Simulation summary

Crystal  Symmetry  Theory  Remark  Result
L10 PtHg  -  r²SCAN  -  elastic constant (C11) 230 GPa; elastic constant (C12) 117 GPa; elastic constant (C13) 143 GPa; elastic constant (C33) 207 GPa; elastic constant (C44) 37.9 GPa; elastic constant (C66) 25.0 GPa
NaFeW2O8 (sodium iron double tungstate)  P2/c, monoclinic  r2SCAN+U  -  elastic constant (C46) -10.8 GPa
Ni2VS4  Imma, orthorhombic  r²SCAN  -  elastic constant (C44) 49.3 GPa; elastic constant (C55) 42.3 GPa; elastic constant (C66) 39.1 GPa
Zr9O2N4  P-3c1, trigonal  r²SCAN  -  elastic constant (C11) 365 GPa; elastic constant (C12) 113 GPa; elastic constant (C13) 119 GPa; elastic constant (C33) 358 GPa; elastic constant (C44) 114 GPa; elastic constant (C14) 4.8 GPa
Nb2Pd8Pt  C2/m, monoclinic  r²SCAN  -  elastic constant (C46) 6.1 GPa
AgRhF6  P-1, triclinic  r²SCAN  -  elastic constant (C44) 15.7 GPa; elastic constant (C55) 29.0 GPa; elastic constant (C66) 15.7 GPa; elastic constant (C14) -8.5 GPa; elastic constant (C15) 8.7 GPa; elastic constant (C16) -0.4 GPa
K2SnP2O7  P2_1/c, monoclinic  r²SCAN  -  elastic constant (C44) 16.4 GPa; elastic constant (C55) 22.6 GPa; elastic constant (C66) 13.1 GPa; elastic constant (C15) 10.2 GPa; elastic constant (C25) 0.1 GPa; elastic constant (C35) 9.7 GPa
Y3Rh2Ge4  C2/m  r²SCAN  -  elastic constant (C11) 157 GPa; elastic constant (C12) 90.6 GPa; elastic constant (C13) 53.8 GPa; elastic constant (C22) 186 GPa; elastic constant (C23) 58.4 GPa; elastic constant (C33) 216 GPa
Ba2NiTeO6  Fm-3m, cubic  r2SCAN+U  -  elastic constant (C11) 211 GPa; elastic constant (C12) 96.4 GPa; elastic constant (C44) 94.7 GPa
TiAu3  Pmmn, orthorhombic  r²SCAN  -  elastic constant (C44) 61.5 GPa; elastic constant (C55) 46.3 GPa; elastic constant (C66) 38.4 GPa
SnGe2O6  C2/c, monoclinic  r²SCAN  -  elastic constant (C46) -2.6 GPa
Y2Cu3Zn4  Fmmm  r²SCAN  elastically unstable  elastic constant (C44) 37.7 GPa; elastic constant (C55) -52.3 GPa; elastic constant (C66) 32.6 GPa
MgRh4Ge6  I-42m, tetragonal  r²SCAN  -  elastic constant (C11) 249 GPa; elastic constant (C12) 88.7 GPa; elastic constant (C13) 90.1 GPa; elastic constant (C33) 261 GPa; elastic constant (C44) 71.9 GPa; elastic constant (C66) 43.9 GPa
Ca2FeRhO6  P-1, triclinic  r2SCAN+U  -  elastic constant (C11) 239 GPa; elastic constant (C12) 135 GPa; elastic constant (C13) 135 GPa; elastic constant (C22) 285 GPa; elastic constant (C23) 132 GPa; elastic constant (C33) 234 GPa
CH7F5N6O2S  P-1, triclinic  r2SCAN+rVV10  -  elastic constant (C11) 25.5 GPa; elastic constant (C12) 12.0 GPa; elastic constant (C13) 16.1 GPa; elastic constant (C22) 23.2 GPa; elastic constant (C23) 12.4 GPa; elastic constant (C33) 48.0 GPa
RbZn2(SeO3)2(OH)  P-1  r²SCAN  -  elastic constant (C44) 12.0 GPa; elastic constant (C55) 19.8 GPa; elastic constant (C66) 10.8 GPa; elastic constant (C14) 4.1 GPa; elastic constant (C15) -1.1 GPa; elastic constant (C16) 2.5 GPa